DFT results

| formula | space group | functional | G [GPa] | modulus of elasticity in tension [GPa] | Poisson coefficient | D_calc [g cm⁻³] | bulk modulus −V(∂P/∂V) [GPa] | Ranganathan–Ostoja-Starzewski anisotropy index |
|---|---|---|---|---|---|---|---|---|
| TaCo6Al5 | Cmmm | r2SCAN meta-GGA | 118 | 292 | 0.24 | 7.72 | 183 | 0.26 |